Calculated properties

bare Ru(0001), surface Ru atom (bonded to 9 Ru, and to C of the adsorbate; 0.1 Å above the adsorbate-free surface's top heavy atom) beside the adsorbed product of the step Cu(acac)2 → Cu(acac)* + acac*, coverage 0.99 per nm² / r²SCAN ΔSCF on r²SCAN+rVV10 geometries (remark: its lab check passed, but had no case like this; the product may have lower forms) / core-level Ru 3d5/2 binding energy (from the Fermi level, calibrated to one measured line): 279.72 eV / core-level Ru 3d5/2 binding-energy shift (relative to the substrate's own line): -0.27 eV / initial-state part of the Ru 3d5/2 shift (relative to the substrate's own line): -0.25 eV / final-state (screening) part of the Ru 3d5/2 shift (relative to the substrate's own line): -0.02 eV
clean RuAl(110), surface Ru atom (bonded to H, 6 Al and 4 Ru, and to B of the adsorbate; 0.1 Å above the adsorbate-free surface's top heavy atom; one of 2 alike) beside intact adsorbed BH3, coverage 1.00 per nm² / RPBE ΔSCF on r²SCAN+rVV10 geometries (remark: its lab check passed, but had no case like this; partly dissociated, with a bond stretched by over 18%; its calibration, in a metal, may not carry over) / core-level Ru 3d5/2 binding energy (from the Fermi level, calibrated to one measured line): 279.06 eV